{"formula": "ilmenite CdSnO3", "sg": "R-3", "xc": "LDA", "formation energy [eV/atom]": -1.74}
{"formula": "Co2NiSi6", "sg": "Immm", "case": "(100) surface, 7.6 Å film", "xc": "GGA-PBE", "mean distance to the nearest neighbour [Å]": 2.319, "distance between the film's outermost nuclei [Å]": 5.886, "shortest distance between two atoms [Å]": 2.289}
{"formula": "Rb4HCl3", "sg": "P4/mmm", "case": "(110) surface, 9.7 Å film", "xc": "PBE+D3(BJ)", "electron affinity [eV]": 0.85}
{"formula": "TaS2", "case": "two-dimensional crystal", "xc": "MACE-MPA-0 (machine-learned potential)", "highest zone-centre vibration of the computed cell [cm⁻¹]": 367.6}
{"formula": "AlB2P2As", "sg": "P3m1", "case": "(11-20) surface, 8.3 Å film", "xc": "GGA-PBEsol", "ionization energy [eV]": 4.76}
{"formula": "Sc3GaB5Al3N12", "sg": "P31m", "xc": "GGA-PBEsol", "hole mass (harmonic mean over directions) [m_e]": 0.952, "highest zone-centre vibration of the computed cell [cm⁻¹]": 1095}
{"formula": "ordered Zr0.5Ti0.5Si2", "sg": "Amm2", "case": "(010) surface, 3.6 Å film", "xc": "GGA-PBEsol", "mean distance to the nearest neighbour [Å]": 2.436, "distance between the film's outermost nuclei [Å]": 2.765, "shortest distance between two atoms [Å]": 2.362}
{"formula": "Bi2Te3", "sg": "R-3m", "case": "two-dimensional crystal, 1 layer", "xc": "PET-OMAD-S+D3(BJ) (machine-learned potential)", "cleavage energy [J/m2]": 0.71}